First-principles data

formula  case  theory  remark  result
Hf(NMe2)4 adsorbed on a free monolayer of WSe2  molecularly adsorbed at 0.66 per nm²  r2SCAN+rVV10  -  total Bader charge summed over the adsorbate atoms, net of nuclear charge 0.01 e; vacuum level shift upon adsorption -0.15 eV
Al(CH3)2 adsorbed on the Al/Co termination of CoAl(110)  -  rev-vdW-DF2  some starts fell apart, so it may be short-lived  q_Bader(ads) 0.44 e; ΔWF on adsorption, 0.91 nm² per adsorbate -0.01 eV; highest harmonic vibrational frequency of the adsorbate 2981 1/cm
AlH3Cl adsorbate on Mo(110)  -  rev-vdW-DF2  a bond is so stretched that an adsorbate may be little more than its pieces; some starts fell apart, so it may be short-lived  q_Bader(ads) -0.66 e; ΔWF on adsorption, 1.12 nm² per adsorbate 0.47 eV; highest harmonic vibrational frequency of the adsorbate 1472 1/cm
SiMeCl3 adsorbed on hydroxylated monoclinic ZrO2(-111), with 4.5 bridging OH per nm²  coverage 0.75 per nm², intact  r2SCAN+rVV10  partly dissociated, with a bond stretched by over 18%; at best metastable, as a reacted form is lower in r2SCAN+rVV10; a bond of the surface opens  total Bader charge summed over the adsorbate atoms, net of nuclear charge 0.12 e; vacuum level shift upon adsorption 0.53 eV
pyridine adsorbed on β-Si3N4(0001) with 6.0 NH2 and 6.0 NH per nm²  molecularly adsorbed at 0.67 per nm²  r2SCAN+rVV10  -  total Bader charge summed over the adsorbate atoms, net of nuclear charge 0.00 e; vacuum level shift upon adsorption -0.20 eV
AlMe3 adsorbed on bare amorphous InGaZnO4  molecularly adsorbed at 0.86 per nm²  r2SCAN+rVV10  one small patch, and a learned potential made the glass; at best metastable, as a reacted form is lower in r2SCAN+rVV10  total Bader charge summed over the adsorbate atoms, net of nuclear charge 0.28 e; vacuum level shift upon adsorption -0.39 eV
CH3NC(CH3)NC adsorbed on the Al/Rh termination of RhAl(110)  -  rev-vdW-DF2  -  q_Bader(ads) -0.91 e; ΔWF on adsorption, 1.01 nm² per adsorbate -0.98 eV; highest harmonic vibrational frequency of the adsorbate 3066 1/cm
SiH2Cl2 adsorbed at the fluorinated (0001) face of α-Al2O3, 15.3 bridging F per square nanometre  molecularly adsorbed at 0.73 per nm²  r2SCAN+rVV10  -  total Bader charge summed over the adsorbate atoms, net of nuclear charge 0.02 e; vacuum level shift upon adsorption -0.11 eV
Cr(acac)3 adsorbed on α-cristobalite SiO2(101) with 4.9 single silanols per nm²  molecularly adsorbed at 0.61 per nm²  r2SCAN+rVV10  -  total Bader charge summed over the adsorbate atoms, net of nuclear charge 0.07 e; vacuum level shift upon adsorption -0.79 eV; size of the Hirshfeld-partitioned spin moment on the adsorbed species 3.01 μ_B
hexafluorobutadiene adsorbed on hydroxylated rutile SnO2(110), with 4.7 terminal OH and 4.7 bridging OH per nm²  molecularly adsorbed at 0.78 per nm²  r2SCAN+rVV10  electrons probably enter the slab's conduction band, so it's sensitive to the cell and method; a lower structure may have been missed; a bond of the surface opens  total Bader charge summed over the adsorbate atoms, net of nuclear charge 1.02 e; vacuum level shift upon adsorption -0.99 eV
Al-terminated Al3Ta(110) surface with adsorbed Al(N(CH3)2)Br  -  rev-vdW-DF2  -  q_Bader(ads) -0.39 e; ΔWF on adsorption, 1.4 nm² per adsorbate -0.13 eV; highest harmonic vibrational frequency of the adsorbate 2975 1/cm
Cl(ads) on NiSi(111) with mixed Ni–Si termination and 2.6 Si(ads) per nm² already present  surface cell area 1.16 nm²  rev-vdW-DF2  -  q_Bader(ads) -0.73 e; work function change upon adsorption, ΔΦ 0.19 eV; highest harmonic vibrational frequency of the adsorbate 317 1/cm
SiCl3 adsorbed on Rh(111)  -  rev-vdW-DF2  -  q_Bader(ads) 0.14 e; ΔWF on adsorption, 1.01 nm² per adsorbate -0.05 eV; highest harmonic vibrational frequency of the adsorbate 526 1/cm
CHCHCH* on Si-terminated t-WSi2(112)  -  rev-vdW-DF2  -  q_Bader(ads) -1.59 e; ΔWF on adsorption, 1.24 nm² per adsorbate -0.23 eV; highest harmonic vibrational frequency of the adsorbate 3044 1/cm
SiMe4 adsorbed on chlorinated monoclinic HfO2(-111), with 2.3 terminal Cl and 6.9 bridging Cl per nm²  molecularly adsorbed at 0.76 per nm²  r2SCAN+rVV10  -  total Bader charge summed over the adsorbate atoms, net of nuclear charge 0.01 e; vacuum level shift upon adsorption -0.07 eV
Mo(CH3NCH2)(N(CH3)2)3 adsorbed on Si-terminated Mo3Si(110)  -  rev-vdW-DF2  -  q_Bader(ads) -1.80 e; ΔWF on adsorption, 2.03 nm² per adsorbate -0.95 eV; highest harmonic vibrational frequency of the adsorbate 3058 1/cm
SiH2I adsorbed on the Si/Ti termination of Ti5Si3(0001)  -  rev-vdW-DF2  the program warned about an electronic state  q_Bader(ads) -0.77 e; ΔWF on adsorption, 1.44 nm² per adsorbate -0.04 eV; highest harmonic vibrational frequency of the adsorbate 1829 1/cm
CHF2 adsorbate on Ir(211)  -  rev-vdW-DF2  -  q_Bader(ads) -0.26 e; ΔWF on adsorption, 1.09 nm² per adsorbate 0.10 eV; highest harmonic vibrational frequency of the adsorbate 2952 1/cm
tBuCOOH adsorbed on 4H-SiC(0001), with one OH on each top Si atom  coverage 1.02 per nm², intact  r2SCAN+rVV10  an idealized termination  total Bader charge summed over the adsorbate atoms, net of nuclear charge -0.01 e; vacuum level shift upon adsorption -0.18 eV
atomic O adsorbed on Al-terminated RuAl(100) precovered with 20.5 O per nm²  surface cell area 1.07 nm²  rev-vdW-DF2  the surface itself rearranges; an adsorbed state may be short-lived; the layer has a lower arrangement that the search missed; may include a further rebuilding of the surface  q_Bader(ads) -1.36 e; work function change upon adsorption, ΔΦ 0.45 eV; highest harmonic vibrational frequency of the adsorbate 552 1/cm
PF3 on Ru(0001) with 3.8 preadsorbed N atoms per nm²  surface cell area 1.59 nm²  rev-vdW-DF2  -  q_Bader(ads) -0.03 e; work function change upon adsorption, ΔΦ 0.06 eV; highest harmonic vibrational frequency of the adsorbate 821 1/cm
Al(NMe2)3 adsorbed on Si0.5Ge0.5(100)-(2×1), with one H on each dimer atom  molecularly adsorbed at 0.82 per nm²  r2SCAN+rVV10  one random arrangement of the alloy; at best metastable, as a reacted form is lower in r2SCAN+rVV10  total Bader charge summed over the adsorbate atoms, net of nuclear charge 0.03 e; vacuum level shift upon adsorption -0.08 eV
SF6 on TiN(111) terminated by a complete O layer in the following N positions, with H on one third of the O  molecularly adsorbed at 1.08 per nm²  r2SCAN+rVV10  an idealized termination; at best metastable, as a reacted form is lower in r2SCAN+rVV10  total Bader charge summed over the adsorbate atoms, net of nuclear charge -0.02 e; adsorption-induced work function change 0.04 eV
CH2OH adsorbed on the Co/Si termination of CoSi2(110)  -  rev-vdW-DF2  -  q_Bader(ads) -0.75 e; ΔWF on adsorption, 1.21 nm² per adsorbate -0.37 eV; highest harmonic vibrational frequency of the adsorbate 3243 1/cm
H2O adsorbed on Si-terminated tetragonal MoSi2(112) precovered with 14.5 O per nm²  1.24 nm² cell  rev-vdW-DF2  the surface itself rearranges; the layer has a lower arrangement that the search missed; may include a further rebuilding of the surface  q_Bader(ads) -0.04 e; work function change upon adsorption, ΔΦ -0.20 eV; highest harmonic vibrational frequency of the adsorbate 3220 1/cm
adsorbed CH2 on Si-terminated C54-TiSi2(111)  -  rev-vdW-DF2  -  q_Bader(ads) -1.33 e; ΔWF on adsorption, 1.36 nm² per adsorbate -0.21 eV; highest harmonic vibrational frequency of the adsorbate 3016 1/cm
MeCHO adsorbed on Si(100)-(2×1), with one Cl on each dimer atom  molecularly adsorbed at 0.85 per nm²  r2SCAN+rVV10  at best metastable, as a reacted form is lower in r2SCAN+rVV10  total Bader charge summed over the adsorbate atoms, net of nuclear charge 0.00 e; vacuum level shift upon adsorption 0.09 eV
tBuOH adsorbed on bare Co(0001)  molecularly adsorbed at 1.19 per nm²  r2SCAN+rVV10  -  total Bader charge summed over the adsorbate atoms, net of nuclear charge -0.01 e; adsorption-induced work function change -1.35 eV; size of the Hirshfeld-partitioned spin moment on the adsorbed species 0.04 μ_B
EtSH adsorbed on a free sheet of graphene  molecularly adsorbed at 0.77 per nm²  r2SCAN+rVV10  -  total Bader charge summed over the adsorbate atoms, net of nuclear charge 0.00 e; adsorption-induced work function change 0.21 eV
SiMe4 adsorbed on a free monolayer of MoS2  molecularly adsorbed at 0.72 per nm²  r2SCAN+rVV10  -  total Bader charge summed over the adsorbate atoms, net of nuclear charge 0.00 e; vacuum level shift upon adsorption -0.05 eV
SiH3SiH2 on Co/Si-terminated CoSi(100) in the presence of preadsorbed silicon (12.8 × 10¹⁴ atoms/cm²)  surface cell area 1.17 nm²  rev-vdW-DF2  -  q_Bader(ads) 0.01 e; work function change upon adsorption, ΔΦ -0.01 eV; highest harmonic vibrational frequency of the adsorbate 2149 1/cm
TiCl4 adsorbed on GaN(0001), with three Cl for every four top Ga atoms  coverage 0.95 per nm², intact  r2SCAN+rVV10  the slab has an unscreened polarization field  total Bader charge summed over the adsorbate atoms, net of nuclear charge 0.00 e; vacuum level shift upon adsorption 0.00 eV